Relaxed structures from a DFT study of a Si vacancy near the interface of SiO2 on 4H-SiC(1-100)

They can include metastable forms and reference structures, such as a clean host or a free molecule. Learned potentials proposed many of the starting structures, and made any amorphous part.

A periodic cell (C160H8O138Si223, charge +2), relaxed in HSE06:
529
Lattice="12.3112 10.0772 0 -12.3112 10.0772 0 -0.1149 0.7693 25.09" pbc="T T T"
Si -4.685 5.169 0.19
Si 4.532 5.283 0.188
C -4.544 7.075 0.205
C 7.77 7.074 0.211
C -7.701 7.197 0.166
C 1.494 7.186 0.248
C 4.613 7.196 0.165
H -9.27 10.033 0.193
H 3.041 10.032 0.183
Si -4.684 15.247 0.203
Si 4.529 15.361 0.185
Si 1.484 5.296 0.328
Si 1.481 15.373 0.331
C 1.493 17.262 0.255
Si -1.56 5.147 0.365
C -1.567 7.039 0.375
Si -1.564 15.225 0.379
C -1.566 17.116 0.385
Si 3.032 2.789 1.138
C -3.158 4.544 1.141
Si -9.25 7.765 1.14
Si -6.142 7.774 1.061
Si 3.061 7.766 1.133
Si 6.171 7.775 1.061
Si 6.1 12.773 1.149
Si 3.03 12.868 1.133
C -6.233 14.658 1.073
C 6.077 14.659 1.062
Si -3.122 2.7 1.24
Si -0.011 2.65 1.175
C -0.006 4.537 1.189
C 3.04 4.682 1.202
Si -3.096 7.76 1.206
Si -0.029 7.763 1.187
Si 9.218 7.76 1.213
C -9.263 9.634 1.216
C -0.075 9.642 1.208
C 3.047 9.635 1.207
C -6.141 9.659 1.179
C -3.119 9.657 1.199
C 6.173 9.658 1.175
C 9.197 9.655 1.2
Si -0.015 12.73 1.174
Si -6.212 12.773 1.159
Si -3.126 12.778 1.25
C -3.162 14.622 1.159
C -0.01 14.616 1.197
C 3.037 14.76 1.2
Si -0.026 17.839 1.198
C -0.071 19.717 1.216
C 1.535 2.09 2.049
Si -7.714 10.284 2.036
Si 1.501 10.277 2.045
Si 4.597 10.286 2.026
C -7.757 12.184 2.026
C 1.532 12.169 2.042
C 4.554 12.184 2.014
C -1.564 2.082 2.086
Si -10.807 10.274 2.056
Si -4.645 10.271 2.104
Si -1.587 10.267 2.105
Si 7.669 10.271 2.1
Si 10.727 10.265 2.11
C -4.679 12.168 2.092
C -1.567 12.161 2.09
C 7.637 12.166 2.08
Si -6.199 5.222 2.878
Si -3.132 5.216 2.919
Si 6.112 5.223 2.887
C -6.161 7.122 2.863
C -0.028 7.104 2.947
C 3.055 7.144 2.925
C 6.152 7.121 2.864
Si -3.134 15.294 2.938
C 3.056 17.221 2.932
Si -0.029 5.204 2.953
Si 3.049 5.258 2.958
C -3.105 7.112 2.957
Si -0.028 15.283 2.963
Si 3.047 15.334 2.958
C -3.101 17.188 2.966
C -0.023 17.182 2.961
Si -1.569 2.706 3.84
Si 1.516 2.708 3.825
C -4.667 4.599 3.808
C -1.584 4.594 3.821
C 4.588 4.607 3.825
Si -4.649 7.74 3.816
Si -1.566 7.736 3.836
Si 7.667 7.74 3.815
Si -7.705 7.757 3.789
Si 1.509 7.754 3.814
Si 4.606 7.76 3.778
C -10.806 9.64 3.839
C -7.713 9.647 3.82
C 1.5 9.64 3.824
C 4.597 9.646 3.809
Si -7.738 12.793 3.811
Si -4.661 12.788 3.847
Si -1.569 12.785 3.844
Si 1.515 12.791 3.819
Si 4.573 12.794 3.8
Si 7.653 12.788 3.833
C -4.674 14.677 3.833
C -1.587 14.672 3.837
C 4.588 14.684 3.814
Si -1.561 17.812 3.847
Si 1.517 17.829 3.834
C 1.514 4.599 3.851
C -4.644 9.63 3.862
C -1.577 9.625 3.862
C 7.671 9.627 3.858
C 10.739 9.623 3.869
C 1.513 14.68 3.855
Si -0.028 0.187 4.729
C -0.028 2.084 4.717
Si -9.259 10.266 4.708
Si -6.187 10.272 4.718
Si -3.108 10.263 4.738
Si -0.032 10.267 4.717
Si 3.048 10.271 4.689
Si 6.126 10.272 4.705
Si 9.205 10.262 4.739
C -9.262 12.164 4.718
C -6.201 12.169 4.717
C -3.112 12.161 4.732
C -0.028 12.164 4.715
C 3.046 12.165 4.702
C 6.113 12.163 4.695
C 9.201 12.159 4.724
Si -4.657 5.23 5.585
Si -1.584 5.228 5.591
Si 1.492 5.235 5.609
Si 4.588 5.24 5.59
C -7.713 7.131 5.581
C -4.649 7.124 5.596
C -1.573 7.118 5.611
C 1.5 7.125 5.598
C 4.595 7.132 5.573
C 7.668 7.122 5.598
Si -4.663 15.312 5.611
Si -1.577 15.307 5.609
Si 1.508 15.31 5.622
Si 4.59 15.31 5.586
C -1.566 17.195 5.626
C 1.514 17.205 5.622
Si 3.044 7.758 6.448
Si -0.041 2.707 6.48
C -3.113 4.596 6.483
C -0.051 4.598 6.494
C 3.052 4.599 6.5
Si -3.111 7.746 6.489
Si -0.042 7.748 6.489
Si -9.248 7.75 6.489
Si -6.181 7.753 6.477
Si 6.134 7.757 6.455
C -9.258 9.645 6.495
C -6.184 9.647 6.495
C -3.102 9.636 6.511
C -0.034 9.634 6.493
C 3.041 9.639 6.469
C 6.13 9.636 6.48
C 9.213 9.631 6.513
Si -9.271 12.785 6.481
Si -6.189 12.794 6.479
Si -3.102 12.783 6.498
Si -0.034 12.789 6.48
Si 3.043 12.788 6.468
Si 6.124 12.782 6.458
Si 9.206 12.783 6.491
C -6.213 14.683 6.522
C -3.119 14.674 6.507
C -0.045 14.678 6.506
C 3.054 14.679 6.502
C 6.119 14.671 6.47
Si -3.104 17.824 6.494
Si -0.029 17.823 6.51
C -0.029 19.71 6.508
Si 4.584 10.259 7.339
C 4.587 12.152 7.326
C -1.563 2.087 7.398
C 1.494 2.083 7.359
Si -10.804 10.264 7.378
Si -7.72 10.28 7.372
Si -4.641 10.268 7.373
Si -1.561 10.268 7.389
Si 1.501 10.272 7.358
Si 7.67 10.26 7.37
Si 10.751 10.266 7.398
C -7.719 12.198 7.373
C -4.65 12.164 7.369
C -1.559 12.168 7.398
C 1.496 12.163 7.354
C 7.662 12.152 7.356
Si 2.974 5.262 8.24
C -6.169 7.122 8.248
C 3.029 7.13 8.231
C 6.143 7.134 8.232
Si 6.121 15.303 8.233
Si -3.116 5.228 8.257
Si -0.081 5.229 8.262
C -3.111 7.125 8.268
C -0.052 7.119 8.276
Si -6.214 15.348 8.28
Si -3.096 15.313 8.274
Si -0.043 15.307 8.281
Si 3.059 15.305 8.283
C -3.105 17.196 8.282
C -0.037 17.198 8.3
C 3.067 17.204 8.28
Si 1.474 2.693 9.116
C -4.66 4.588 9.098
C 1.468 4.59 9.13
Si -7.684 7.74 9.149
Si 4.598 7.717 9.081
Si 7.667 7.739 9.145
Si 1.488 7.764 9.123
C -7.705 9.639 9.137
C 1.493 9.638 9.137
C 4.584 9.592 9.11
Si -7.738 12.821 9.129
Si -4.635 12.78 9.125
Si 1.491 12.779 9.119
Si 4.595 12.779 9.073
Si 7.66 12.775 9.119
C -4.684 14.667 9.14
Si -1.567 2.708 9.179
C -1.596 4.601 9.205
Si -1.591 7.747 9.175
Si -4.644 7.752 9.153
C -10.806 9.635 9.163
C -1.552 9.636 9.168
C 7.678 9.615 9.152
C 10.758 9.635 9.182
C -4.635 9.65 9.153
Si -1.545 12.786 9.177
C -1.584 14.68 9.218
C 1.491 14.67 9.153
C 4.612 14.669 9.169
Si -1.578 17.826 9.191
Si 1.518 17.823 9.16
C 4.543 4.706 9.327
C -9.265 12.129 9.905
C 3.054 12.122 9.9
Si -9.248 10.231 10.012
Si 3.053 10.232 9.979
Si 6.115 10.236 9.979
Si -6.178 10.286 10.009
Si -3.085 10.262 10.038
Si 9.215 10.264 10.045
C 6.105 12.121 9.952
C 9.194 12.144 10.017
C -6.189 12.224 10.012
C -3.103 12.151 10.016
C -0.014 2.099 10.103
Si -0.024 10.272 10.074
C -0.008 12.175 10.104
Si -0.022 20.348 10.087
C 4.191 5.388 10.614
Si -4.663 5.225 10.842
C 4.546 6.877 10.811
Si 1.44 5.271 10.859
C -7.641 7.117 10.933
C -4.634 7.13 10.935
C 1.487 7.135 10.902
Si -4.562 15.289 10.855
Si 1.497 15.314 10.919
C 1.526 17.211 10.941
Si -1.603 5.25 11.003
C -1.608 7.14 10.981
C 7.65 7.072 10.951
Si -1.553 15.327 11.014
Si 4.655 15.293 10.977
C -1.604 17.219 11.005
C 3.217 4.729 11.536
Si -9.219 12.842 11.556
Si 3.047 12.766 11.599
Si 3.077 7.703 11.715
C 3.079 9.554 11.743
C 6.097 9.585 11.73
Si 6.068 12.737 11.697
C 3.043 14.657 11.737
C -3.19 4.546 11.784
Si 6.121 7.695 11.825
Si -6.134 7.801 11.835
Si -0.051 7.763 11.795
C -9.215 9.593 11.8
C -6.162 9.69 11.764
C -3.067 9.677 11.825
C 9.212 9.672 11.835
Si -3.037 12.713 11.781
Si 9.209 12.742 11.786
Si -6.15 12.779 11.787
C -3.143 14.594 11.807
C 6.213 14.609 11.849
Si -0.02 17.844 11.821
Si 3.122 17.78 11.783
Si -0.002 2.756 11.908
C -0.028 4.647 11.898
Si -3.137 7.801 11.866
C -0.012 9.618 11.867
Si 0.015 12.817 11.921
C -0.029 14.718 11.935
Si -3.14 17.881 11.889
C -0.007 19.715 11.89
C 1.67 2.123 12.62
Si -7.695 10.319 12.643
Si 4.58 10.252 12.63
Si 7.622 10.282 12.647
C 1.635 12.109 12.644
C 4.522 12.143 12.573
C 7.597 12.159 12.617
C -7.753 12.254 12.577
C -1.563 2.084 12.705
Si 1.578 10.201 12.672
Si -10.72 10.259 12.682
Si -4.628 10.286 12.655
C -1.537 12.142 12.716
C -4.623 12.153 12.658
Si -1.528 10.27 12.791
Si 10.764 10.288 12.794
O -3.61 4.91 13.138
O 3.345 7.017 13.189
O -3.501 14.956 13.176
O 3.294 16.994 13.224
Si 3.09 5.427 13.326
O -0.066 7.098 13.291
O -0.07 17.174 13.313
O 6.35 7.415 13.445
Si 3.002 15.402 13.443
O -5.923 7.512 13.46
O -3.338 7.547 13.493
Si 7.157 14.493 13.515
O -3.381 17.599 13.501
Si 0.122 5.507 13.579
Si 0.095 15.582 13.628
H -1.641 2.472 13.73
H -1.616 12.532 13.739
Si -4.942 14.342 13.655
O 2.154 2.571 13.92
O 2.137 12.58 13.923
O 7.305 12.874 13.852
O 1.652 5.255 14.009
H 4.605 9.791 14.03
O -4.796 12.753 13.981
H -7.661 9.934 14.067
Si 3.777 12.837 14.114
Si -8.531 12.914 14.113
O 4.06 4.462 14.188
O -4.676 9.713 14.174
O 1.759 9.674 14.188
O 7.546 9.674 14.155
O -10.573 9.775 14.217
O 1.579 15.318 14.185
Si -4.641 8.085 14.337
Si 7.614 8.055 14.329
O 4.014 14.461 14.302
O -1.469 9.809 14.355
O 10.804 9.827 14.361
O -5.665 5.098 14.846
O -0.823 5.063 14.797
O -5.657 15.089 14.833
O -0.905 15.17 14.822
O 4.221 12.148 15.474
O -8.067 12.244 15.469
O 2.812 7.712 15.735
Si 1.79 8.982 15.65
O 2.799 17.844 15.724
Si 1.772 19.104 15.655
O -4.635 7.823 15.925
O 7.641 7.802 15.918
O 0.262 8.522 15.946
Si -1.1 9.41 15.892
O 0.246 18.624 15.933
Si -1.129 19.491 15.892
O -1.262 3.088 16.441
Si -0.946 4.671 16.367
O -7.241 6.405 16.428
O 5.117 6.399 16.405
Si -0.929 14.759 16.391
Si -6.171 15.224 16.386
Si 6.112 15.238 16.371
O -1.26 13.177 16.459
O -2.335 8.683 16.599
O -2.361 18.738 16.583
O -10.009 10.116 16.739
O 2.328 10.086 16.713
Si -8.318 7.532 16.815
Si 4.017 7.506 16.816
O -0.766 10.702 16.774
O 11.504 10.691 16.801
Si -8.097 12.933 16.937
Si 4.231 12.896 16.913
O 5.51 13.854 16.945
O -2.182 5.433 17.047
O -6.808 13.881 17.004
O 2.965 3.862 17.098
O -7.674 9.028 17.068
O 4.657 9.001 17.059
O 2.986 13.903 17.106
O 0.502 14.996 17.136
O -2.124 15.531 17.136
O 0.466 4.925 17.151
O -4.884 5.292 17.245
Si 8.503 8.345 17.233
Si -3.78 8.352 17.243
O -4.803 15.318 17.169
Si -0.6 2.03 17.472
Si -0.59 12.108 17.475
O 0.953 2.416 17.701
Si -8.702 10.146 17.71
Si 3.629 10.127 17.693
O 0.957 12.492 17.725
Si 1.543 3.917 17.853
O -8.108 11.643 17.907
O 4.228 11.617 17.909
Si 1.568 13.986 17.852
Si -3.5 5.524 17.991
O -4.517 9.63 17.966
O 7.784 9.629 17.958
Si -3.48 15.6 18.013
O 3.31 7.073 18.207
O 3.265 17.194 18.203
O -3.598 7.132 18.326
O -3.648 17.205 18.324
O -1.255 2.148 18.931
O -1.265 12.206 18.927
O -3.424 4.355 19.125
O -9.1 9.6 19.178
O 3.216 9.57 19.154
O -3.449 14.439 19.151
O 1.822 4.311 19.387
O 1.837 14.402 19.384
Si -8.969 8.02 19.55
Si 3.355 7.998 19.544
Si -4.292 10.201 19.507
Si 8.016 10.202 19.499
O -2.722 9.788 19.638
O 9.584 9.783 19.634
O -4.424 11.862 19.787
O 7.889 11.862 19.773
O -7.496 7.771 20.148
O 4.823 7.761 20.158
Si -3.759 13.325 20.324
Si 8.555 13.33 20.303
O 2.086 7.612 20.436
O -0.608 8.17 20.359
O -0.614 18.247 20.362
Si -1.03 2.17 20.535
O -5.305 9.316 20.466
O 7.007 9.313 20.463
Si -1.026 12.243 20.53
O 2.083 17.709 20.453
Si -1.635 9.38 20.757
Si -1.641 19.457 20.757
Si 1.212 4.338 20.886
Si 1.216 14.421 20.876
O 0.195 3.092 21.026
O 0.199 13.172 21.005
O -2.41 2.802 21.083
O 0.41 5.744 21.055
Si 0.624 7.352 21.065
Si -6.208 8.073 21.071
Si 6.112 8.07 21.076
O -0.778 10.729 21.053
O 11.524 10.73 21.051
O -2.403 12.878 21.086
O 0.411 15.825 21.05
Si 0.62 17.433 21.07
O -5.384 6.686 21.255
O 6.937 6.682 21.263
O -4.525 14.262 21.445
O 7.785 14.271 21.418
O 2.436 4.145 21.962
O -2.625 8.977 21.96
O 9.684 8.973 21.963
O 2.432 14.226 21.961
Si -4.515 5.65 22.165
Si -4.51 15.725 22.179
O -3.078 6.43 22.362
O -3.073 16.503 22.372
O -6.83 8.363 22.528
O 5.489 8.36 22.532
O 0.648 7.9 22.572
O 0.638 17.975 22.58
Si -2.937 7.892 23.079
O -9.376 8.981 23.141
O 2.94 8.986 23.139
Si -2.932 17.967 23.086
Si 2.745 4.508 23.508
Si 2.738 14.59 23.506
Si -7.837 8.94 23.625
Si 4.478 8.94 23.624
O -4.996 5.467 23.718
Si 1.409 8.798 23.653
O -11.548 10.302 23.707
O 0.758 10.303 23.703
O -4.994 15.545 23.732
Si 1.407 18.872 23.659
O 4.093 5.419 23.774
O -7.344 10.501 23.763
O 4.973 10.5 23.759
O 4.085 15.502 23.771
O 1.462 5.42 23.926
O -4.306 8.244 23.925
O 8.009 8.24 23.932
O 10.496 10.948 23.919
O -4.666 10.985 23.885
O -1.823 10.954 23.916
O 7.652 10.979 23.884
O 1.453 15.497 23.928
H -1.621 5.496 24.046
O -1.663 8.113 24.062
H -1.636 15.57 24.061
O -1.66 18.19 24.071
Si -0.327 1.038 24.586
O 2.862 3.266 24.587
Si -0.333 11.118 24.58
Si -6.14 11.202 24.575
Si 6.178 11.2 24.571
Si -3.245 11.292 24.623
Si 9.073 11.287 24.623
O 2.859 13.346 24.582
O -0.088 2.653 24.791
O -0.096 12.734 24.788
O -6.352 12.808 24.774
O 5.964 12.806 24.765
O -3.236 12.91 24.842
O 9.085 12.906 24.834
